Computed values

cubic GdPt3 (No. 221) was studied in r2SCAN meta-GGA, where its magnitude of the spin contribution to the gadolinium magnetic moment in the presence of SOC equals 6.97 Bohr magnetons.